DFT results

CuMg2Ca2P3 (space group #194); an optimally tuned hybrid (PBE-based); tuned share of exact exchange at short range 21.5 %; spread of the Wannier function that it's tuned on 3.35 Å²